Simulation summary

## Ba2SiSSe3 (P21/m), P substituting for Se (site 1 of 2), 16.7% P
HLE17 results
calculated widest gap near the Fermi level: 1.670 eV
calculated gap between filled and empty levels: 0.910 eV

## Cu2ZnSnS4 (I-42m)
hybrid DFT (HSE06) results
calculated widest gap near the Fermi level: 1.258 eV
calculated gap between filled and empty levels: 1.258 eV

## B2 KF, Cl incorporated on the F sublattice, substitution level 1/16
evGW0@r²SCAN results
calculated widest gap near the Fermi level: 10.20 eV
calculated gap between filled and empty levels: 10.20 eV
experiment: undoped KF (Fm-3m): band gap 10.9 eV

## orthorhombic ordered In0.5Al0.5N (No. 31)
DFT (LDA) results
calculated widest gap near the Fermi level: 1.108 eV
calculated gap between filled and empty levels: 1.108 eV
experiment: In0.5Al0.5N (alloy, wurtzite, P63mc): optical gap 2.56 eV (film, sputtered on sapphire, degenerate n-type 10^20-10^21 cm-3, Burstein-Moss shifted)

## pinchite (Hg5O4Cl2), neutral interstitial O, calculated in a cell of 44 atoms
GW (G₀W₀@PBEsol) results
calculated widest gap near the Fermi level: 0.941 eV
calculated gap between filled and empty levels: 0.941 eV

## monoclinic CaGaAlS4 (No. 15), Zn incorporated on the Ga sublattice, substitution level 1/6
hybrid DFT (HSE06) results
calculated widest gap near the Fermi level: 2.348 eV
net spin moment of the cell: 1 μB
largest spin moment on one atom: 0.148 μB

## RbSbS2 (P-1)
r²SCAN+rVV10 results
calculated widest gap near the Fermi level: 1.903 eV
calculated gap between filled and empty levels: 1.903 eV

## tetragonal Ga2Se2Te (No. 109), Ge incorporated on the Ga sublattice, substitution level 1/16
hybrid DFT (HSE06) results
calculated widest gap near the Fermi level: 0.927 eV
calculated gap between filled and empty levels: 0.677 eV
net spin moment of the cell: 1 μB
largest spin moment on one atom: 0.206 μB